{"formula": "amorphous SiO2 with 4.1 OH per nm²", "case": "reaction O-H* + Ru(EtCp)2 → O-Ru(EtCp)* + EtCpH (Ru(EtCp)2 = bis(ethylcyclopentadienyl)ruthenium) at a full inhibitor layer of (3-aminopropyl)triethoxysilane (bound by APTES + H* → SiC7H18NO2* + C2H6O; 1.4 per nm²), 1.45 nm² cell", "xc": "ωB97M-V//r2SCAN+rVV10", "remark": "not checked against measurements; one patch of a glass that a learned potential made; the slab has a lower form", "ΔE_rxn (separated reactants → adsorbed products) [eV]": 1.18}
{"formula": "[Se(OH)3]+ in aqueous media", "case": "S = 0 state in trigonal-pyramidal geometry", "xc": "B3LYP-D4/C-PCM with no outer waters", "largest harmonic wavenumber [1/cm]": 3661}
{"formula": "the reaction Ti(NH)I2* → Ti(HI)NI* on N/Ti-terminated TiN(100)", "xc": "RPBE//rev-vdW-DF2", "remark": "this method puts whole depositions too far uphill", "energy of reaction with all species adsorbed separately [eV]": 2.44}
{"formula": "amorphous In2O3", "case": "O atom (bonded to 3 In; 3.84 Å from the defect) at interstitial H (charge -1; as H on metal; nearest metals In at 2.0 Å, In at 2.0 Å, In at 2.6 Å, In at 2.8 Å and In at 3.4 Å)", "xc": "HSE06 on r2SCAN geometries", "remark": "such values missed their lab check; a learned potential made the glass; usually not the lowest form at this charge", "¹⁷O C_Q [MHz]": 5.15}
{"formula": "a free-standing (001) film of 3 cation layers cut from monoclinic (P21/c) HfO2", "case": "bare", "xc": "HSE06 on r2SCAN+rVV10 geometries", "remark": "not checked against measurements; it may have no barrier to the lower form; only metastable", "specific surface energy (mean of both faces) [J/m^2]": 1.83, "ΔE_tot w.r.t. the bulk P21/c phase [meV per cation]": 1004.4, "size of the vacuum-level shift from one face to the other [eV]": 0.23}
{"formula": "SiO2 on Si(110)", "case": "O atom (bonded to 2 Si at 1.63 to 1.67 Å with an angle of 127°; 3.3 Å from the defect's centre; 0.9 Å into the amorphous SiO2 from the interface) at a Si dangling bond (backed by three Si, a centre of the Pb family) (charge 0; spin moment 1 μB; 0.9 Å into the Si from the interface) in a stack", "xc": "HSE06", "remark": "one small model of the interface", "ground-state intrinsic atomic orbital (IAO) charge on the oxygen atom [e]": -0.90}
{"formula": "reaction cyclo[C(CCH2)CHCHCHCH]* → cyclo[C(C)CHCHCHCH]* + CH2* on Ni-terminated δ-Ni2Si(100) (axes b < a < c)", "xc": "harmonic transition-state theory on rev-vdW-DF2", "remark": "this method missed its lab check on barriers", "log10 k_fwd (s⁻¹) at 200 °C": -0.6, "log10 k_fwd (s⁻¹) at 300 °C": 1.8, "log10 k_fwd (s⁻¹) at 400 °C": 3.4, "log10 of the reverse rate coefficient in s⁻¹ per surface site at 300 °C, for unit coverages of the reacting species": 8.4, "log10 γ at 300 °C, γ = reaction probability per gas-surface collision": 0.0}
{"formula": "amorphous InZnO_x (In/Zn = 5/1)", "case": "O atom (bonded to 2 In and 2 Zn; 3.01 Å from the defect) at an O vacancy holding two H (charge 0; as two H on metals; the missing O was bonded to 4 In and 1 Zn; nearest metals Zn at 1.7 Å, In at 2.4 Å, In at 2.6 Å, In at 2.7 Å and In at 2.7 Å)", "xc": "r2SCAN", "remark": "such values missed their lab check; a learned potential made the glass", "¹⁷O C_Q [MHz]": -1.94, "electric-field-gradient (EFG) asymmetry η": 0.41}
{"formula": "orthorhombic disilicon dinitride oxide", "sg": "Cmc2_1", "case": "defect pair of H at an interstitial site and H at an interstitial site, charge +1, spin 1/2, about C1 symmetry, nucleus: H with 1 H at 1.52 Å, part of the defect and with the most spin", "xc": "r2SCAN on HSE06 geometries", "remark": "this charge is never the stable one", "¹H isotropic hyperfine coupling constant [MHz]": 1350, "¹H dipolar hyperfine coupling T (A∥ = a_iso + 2T) [MHz]": 4.17, "atomic spin population (Voronoi partitioning) [electrons]": 0.734}
{"formula": "hexagonal zinc oxide", "sg": "P6_3mc", "case": "I_O at the (11-20) prismatic stacking fault, R = 1/2[1-101], q = +1", "xc": "HSE06 on r2SCAN geometries", "remark": "not checked against measurements", "E_seg at the site nearest the fault plane, negative for binding [eV]": -0.645}
{"formula": "bare Mo(110) surface", "case": "ordered monolayer of the phosphonic acid C11H23O3P (R-PO(OH)2 → RPO3H* + ½ H2, R = undec-10-enyl), molecules packed at 4.09 per nm², 2 to a cell", "xc": "optB88-vdW on rev-vdW-DF2 geometries", "remark": "not checked against measurements", "energy change per molecule on reaction of the gas with the uncoated surface (negative if energy is released) [eV]": -4.00}
{"formula": "an isolated pair of neutral Si and Sn atoms", "case": "lowest electronic state found, classical scattering by the repulsive part of the potential, by centre-of-mass energy", "xc": "scalar-relativistic r2SCAN", "remark": "not checked against measurements", "σm at 100 eV [Å²]": 3.86, "σm at 300 eV [Å²]": 2.35, "σm at 1000 eV [Å²]": 1.23}
{"formula": "Ru(CH2)Cp(CO)2 adsorbed on Ru(0001)", "xc": "rev-vdW-DF2", "remark": "this method missed its lab check; some starts fell apart, so it may be short-lived", "formation energy taking Ru(s), CH4(g), H2O(g) and H2(g) as the reference states [eV]": 7.62}
{"formula": "bare Rh(111) surface", "case": "ordered monolayer of the phosphonic acid C12H27O3P (R-PO(OH)2 → RPO3H* + ½ H2, R = dodecyl), molecules packed at 4.02 per nm², 1 to a cell", "xc": "BEEF-vdW on rev-vdW-DF2 geometries", "remark": "not checked against measurements", "energy change per molecule on reaction of the gas with the uncoated surface (negative if energy is released) [eV]": -1.70, "Φ_bare [eV]": 5.37}
{"formula": "3C-silicon carbide", "case": "W at the C position, charge state +2, off-center W, free-carrier scattering neglected, defect concentration 1×10²⁰ cm⁻³", "xc": "HSE06 (partly with r2SCAN force constants) + T-matrix and Boltzmann transport", "remark": "the same calculation in r2SCAN missed its lab check on dopants that give free carriers; the defect's scattering is probably a little low; from a small supercell, whose images affect the defect strongly", "mean inverse phonon lifetime at 2 THz from defect-induced force-constant changes alone [ns⁻¹]": 0.29, "mean inverse phonon lifetime at 3 THz from defect-induced force-constant changes alone [ns⁻¹]": 1.7, "mean inverse phonon lifetime at 4 THz from defect-induced force-constant changes alone [ns⁻¹]": 7.1, "mean inverse phonon lifetime at 6 THz from defect-induced force-constant changes alone [ns⁻¹]": 140, "mean inverse phonon lifetime at 8 THz from defect-induced force-constant changes alone [ns⁻¹]": 190, "mean inverse phonon lifetime at 12 THz from defect-induced force-constant changes alone [ns⁻¹]": 130}
{"formula": "bare amorphous Al2O3 substrate", "case": "RuO4 adsorbed, 1.11 nm² periodic slab, gas held at 10 Pa", "xc": "transition-state theory on rev-vdW-DF2//r2SCAN+rVV10", "remark": "this method missed its lab check on desorption; one patch of a glass that a learned potential made", "log10 of the equilibrium site occupancy (fraction of sites) by the intact molecule at 250 °C, neglecting reactions": -1.6}